Calculated properties

We ran B3LYP on RbNaCdO2 in C2/m and found that its lowest optical phonon at the zone centre (negative if imaginary) is 38.46 cm⁻¹.
We ran HISS on NaZr$_{2}$BiTe$_{2}$ in R$\bar{3}$m, rhombohedral and found that its lowest optical phonon at the zone centre (negative if imaginary) is 72.90 cm⁻¹.
When NaFeO6Br in P312 is calculated with HSE06 hybrid DFT (remark: doubtful: two programs disagree under PBEsol), the lowest optical phonon at the zone centre (negative if imaginary) is 142.8 cm⁻¹.
We ran DFT (PBEsol) on Sr6AlFeO2 in Fm-3m (-0.5% uniaxial strain along [111]) and found that its lowest optical phonon at the zone centre (negative if imaginary) is -36.48 cm⁻¹.
When NbNi$_{2}$ in Immm, orthorhombic (+1.2% isotropic strain within the (001) plane) is calculated with DFT (PBEsol), the lowest optical phonon at the zone centre (negative if imaginary) is 162.4 cm⁻¹.
We ran r2SCAN meta-GGA on MnCuZn$_{6}$ in P4/mmm, tetragonal and found that its lowest optical phonon at the zone centre (negative if imaginary) is 90.63 cm⁻¹.
When LiNbOsSi in F$\bar{4}$3m, cubic is calculated with DFT (PBEsol), the lowest optical phonon at the zone centre (negative if imaginary) is 216.4 cm⁻¹.
We ran BEEF-vdW on Cu2ThBr6 in P-31m and found that its lowest optical phonon at the zone centre (negative if imaginary) is -44.74 cm⁻¹.
We ran MACE-MPA-0 (machine-learned potential) on Ca$_{3}$Cu$_{2}$Ga in P4/mmm, tetragonal and found that its lowest optical phonon at the zone centre (negative if imaginary) is 72.50 cm⁻¹.
We ran r2SCAN meta-GGA on InGaTe in P3m1, trigonal (+2% uniaxial deformation along [0001]) and found that its lowest optical phonon at the zone centre (negative if imaginary) is 64.69 cm⁻¹.
We ran DFT-LDA on aluminum trichloride in R$\bar{3}$, rhombohedral (pressurized to 1.5 GPa) and found that its lowest optical phonon at the zone centre (negative if imaginary) is 128.1 cm⁻¹.
We ran DFT (PBEsol) on ordered Mg$_{0.25}$Cd$_{0.25}$Zn$_{0.5}$S in Amm2, orthorhombic and found that its lowest optical phonon at the zone centre (negative if imaginary) is 53.98 cm⁻¹, its mean electronic relative permittivity is 5.629 and its long-wavelength refractive index (mean over directions) is 2.373.
When Cs$_{2}$YbCl$_{4}$ in I4/mmm, tetragonal (pressurized to 4.5 GPa) is calculated with SevenNet-0 (machine-learned potential), the lowest optical phonon at the zone centre (negative if imaginary) is 37.40 cm⁻¹.
We ran DFT (PBEsol) on Tl3TaSe4 in I-43m and found that its lowest optical phonon at the zone centre (negative if imaginary) is 25.56 cm⁻¹.
We ran HSE06 hybrid DFT on La$_{3}$CuGe$_{3}$ in Imm2, orthorhombic (-3% isotropic strain within the (001) plane) and found that its lowest optical phonon at the zone centre (negative if imaginary) is 59.72 cm⁻¹.
We ran PET-OMAD-S (machine-learned potential) on PbMg2H6 in P4/mmm and found that its lowest optical phonon at the zone centre (negative if imaginary) is -131.1 cm⁻¹.